Simulation summary

Q: What does GGA-PBE give for the (001) surface of B20 NiSi [P213] (6.7 Å film) (remark: doubtful: it includes the strain energy of another functional's geometry)?
A: The γ<sub>surf</sub> is 0.82 J/m².

Q: What does GW (G₀W₀@PBE) give for Al2AsP [P-4m2]?
A: The theoretical band gap E<sub>g</sub> is 1.83 eV.

Task: estimate the MACE-MPA-0 (machine-learned potential) result for La<sub>2</sub>Y<sub>2</sub>ScAl<sub>3</sub>O<sub>12</sub> [P-4].
Answer: atomic volume 11.3 Å³ per atom

Task: estimate the GGA-PBE result for the KNaGeF<sub>6</sub> (110) surface [F-43m] (film 8.8 angstroms in thickness).
Answer: γ<sub>surf</sub> 0.29 J/m²